Computed values

We ran HISS on the vacancy–F complex (Va$_{\mathrm{Ga}}$–F$_{\mathrm{O}}$) in monoclinic Ga$_2$O$_3$ (on the Ga site with 4 O neighbours at a mean 1.84 Å and the O site with 3 Ga neighbours at a mean 1.91 Å, net spin 3 μB at charge +1 and 2 μB at charge 0, in a metastable form at charge 0) (remark: the spin is unsure; such barriers missed their lab check, and real ones can be far lower) and found that its Marcus barrier height for electron trapping at the defect with charge +1 is 0.79 eV. We ran r2SCAN molecular dynamics on the recoil ejection of SiH from the surface of Si$_{0.5}$Ge$_{0.5}$(100) (2×1), H-capped on every dimer atom, with 6.5 nm⁻² of extra O added (kick along the outward normal to the group SiH as a whole, which has 3 Si-O bonds to the surface and whose Si lies 1.21 Å below the highest atom, 1.22 nm² cell at 0 K, one trajectory after a recoil of 19.42 eV, the departing fragment being the kicked atoms with any ligands that hung on them, less any that have broken away) and found that its restoring force acting on the outgoing fragment, t = 4.81 fs is 8.25 eV/Å, its restoring force acting on the outgoing fragment, t = 9.77 fs is 10.69 eV/Å, its restoring force acting on the outgoing fragment, t = 16.8 fs is 9.15 eV/Å, its restoring force acting on the outgoing fragment, t = 25.07 fs is 8.22 eV/Å and its restoring force acting on the outgoing fragment, t = 47.26 fs is 0.47 eV/Å. When a self-supporting film (orientation (010), thickness 2.43 nm) of HfSi$_2$ (space group No. 63) (16 atomic layers, both faces Si-terminated and cut 2.10 Å above the next Hf layer, 300 K, current along [001]) is calculated with DFT-r2SCAN (remark: not checked against measurements), the ballistic conductance per unit width for a Fermi level shift of -0.2 eV is 16.4 G₀/nm, the ballistic conductance per unit width for a Fermi level shift of -0.1 eV is 15.3 G₀/nm, the ballistic conductance per unit width for a Fermi level shift of +0.1 eV is 13.1 G₀/nm and the ballistic conductance per unit width for a Fermi level shift of +0.2 eV is 13.4 G₀/nm. We ran DFT-PBEsol on Zn diffusion along the (21-31) twin boundary in hcp Ru (remark: the same calculation in r2SCAN missed its lab check) and found that its E$_{seg}$ relative to the most stable bulk Ru site (negative = bound) is -0.68 eV.